With r2SCAN meta-GGA, we obtain for CaAg2F8 in #124 a linear pressure coefficient of Eg of -65.3 meV/GPa, a calculated dE_g/d ln V of 1.67 eV, a calculated volume deformation potential of the minimum direct band gap of 1.40 eV and an inverse volume compressibility of 25.5 GPa.
With r2SCAN meta-GGA, we obtain for AgBiMo2O8 in I-4m2 a molybdenum 4d occupation number per atom of 3.5, a band center ε_4d − E_VBM of occupied Mo states of -5.07 eV, an oxygen 2p occupation number per atom of 4.8 and a band center ε_2p − E_VBM of occupied O states of -3.43 eV.
With r²SCAN + SOC, we obtain for Ba4Ag4Si2Te9 in #55 a r2SCAN+SOC band gap of 0.61 eV.
With r2SCAN meta-GGA, we obtain for HfZr5C5 in #12 an elastic stiffness C11 of 405 GPa, an elastic stiffness C12 of 93.0 GPa, an elastic stiffness C13 of 114 GPa, an elastic stiffness C22 of 432 GPa, an elastic stiffness C23 of 90.1 GPa and an elastic stiffness C33 of 401 GPa.
Calculations on NaTlBa2Br6 in #146 with r²SCAN+rVV10 yield an electron DOS mass mde of 1.8 m₀, an effective conduction band density of states (300 K) of 6e+19 per cm³, an energy separation to the next conduction band of 0.57 eV, a hole effective mass mp* of 8.7 m₀, a hole DOS effective mass of 8.8 m₀ and a valence band effective density of states Nv at room temperature of 6.5e+20 per cm³.
Calculations on Rb2PuF6 in #164 with r2SCAN meta-GGA yield a magnetization of 0.28 T.
With r2SCAN meta-GGA, we obtain for La14AlSn in #123 a dNN(La–Al) of 3.56 Å, a nearest-neighbour spacing d(La–La) of 3.58 Å and a dNN(La–Sn) of 3.60 Å.
With r2SCAN meta-GGA, we obtain for sodalite-type Ca4Al6O12Te an electric field gradient (EFG) Vzz at calcium nuclei of 2.08 ×10²¹ V/m², an EFG asymmetry parameter η at the Ca site of 0.00, an unsigned quadrupole coupling constant (QCC) of Ca of 2.05 MHz, a highest NQR transition frequency for Ca of 0.440 MHz, an electric field gradient (EFG) Vzz at aluminum nuclei of 1.06 ×10²¹ V/m² and an EFG asymmetry parameter η at the Al site of 0.00.
Calculations on Sc4SiS2 in #63 with r2SCAN meta-GGA yield a R at λ = 450 nm of 41 %, a R at λ = 550 nm of 39 %, a R at λ = 633 nm of 39 % and a R at λ = 650 nm of 39 %.
Calculations on BaAgIn2Ga in #107 with r2SCAN meta-GGA yield an electric field gradient (EFG) Vzz at barium nuclei of 4.92 ×10²¹ V/m², an EFG asymmetry parameter η at the Ba site of 0.00, an unsigned quadrupole coupling constant (QCC) of Ba of 28.1 MHz, a highest NQR transition frequency for Ba of 14.0 MHz, an electric field gradient (EFG) Vzz at silver nuclei of -4.10 ×10²¹ V/m² and an EFG asymmetry parameter η at the Ag site of 0.00.
With r²SCAN+rVV10, we obtain for Na4UZr3Te8 in #166 a tellurium 5s band centre (filled states only, Fermi level at zero) of -11.86 eV, a tellurium 5p occupation number per atom of 4.7 and a tellurium 5p band centre (filled states only, Fermi level at zero) of -3.50 eV.
With r²SCAN+U+rVV10, we obtain for AuTiF6 in #2 a me* of 13.00 m₀.